Formula & Space group & System & Functional & Surface energy [J/m2] \\
\hline
Y2W3O12 & C2/c & (021) surface & DFT-r2SCAN & 0.63 \\